crystal, symmetry, system, theory, strain energy Es [meV atom⁻¹], uniaxial normal stress (compression negative) [GPa]
Al6 Ga2 Mn1, "P-62m, no. 189", +2% uniaxial strain parallel to [0001], MACE-MPA-0 (machine-learned potential), 0.838, 0.854